## Ru substituting for Si at the coincidence interface of C54 TiSi2(001) with Si-terminated 3C-SiC(111), one solute atom per 0.59 nm², matched at 3:7 surface cells, rotated by 10.7°, SiC strained by 1.6% and 1%, with a the shortest axis and c the longest
r2SCAN results
remark: not checked against measurements; an idealized interface, with no sites tried inside the SiC; may depend strongly on the coverage
EFS^seg, bulk TiSi2 substitutional site to TiSi2 fracture surface (negative if bound): -2.43 eV